Computed values

According to r2SCAN, PuSn3 (Pm-3m) has a formation energy of -0.43 eV/atom.